Calculations on a neutral H interstitial in IrO2 (space group P42/mnm) (under +0.75% of biaxial strain in the (001) plane, 24-atom cell) with GGA-PBEsol yield a largest shift of a host atom of 0.302 Å. With SevenNet-0 (machine-learned potential), we obtain for a neutral Sb vacancy in monoclinic LiSbS2 (space group #15) (32-atom supercell, elemental reference states) a formation energy of 0.03 eV. With PET-OMat-S (machine-learned potential), we obtain for monoclinic Na3BSe3 (space group #15) an elastic Debye temperature of 211.7 K. With revPBE, we obtain for the (010) face of monoclinic HfZrN2 (space group #12) (4.8 Å thick) a density of states within about 0.2 eV of the Fermi level of 0.665 states/eV per atom. With r2SCAN meta-GGA, we obtain for the (11-20) surface of ZnSiN2 (space group P3m1) (7.6 Å film) a surface energy of 1.21 J/m2. With PET-OMat-S+D3(BJ) (machine-learned potential), we obtain for Pb replacing Bi (site 2 of 3) in nevskite (bismuth monoselenide) (space group #164) (substituted fraction x = 1/18) a substitution energy of -0.48 eV. Calculations on Y replacing Zr in monoclinic ZrHfO4 (space group #11) (substituted fraction x = 1/4) with GGA-PBEsol yield a net spin moment of the cell of 0.999 μB and a largest spin moment on one atom of 0.358 μB. With GGA-PBEsol, we obtain for the (010) surface of Rb2Pd3Se4 (space group Fddd) (11.1 Å film) a surface energy of 0.77 J/m2.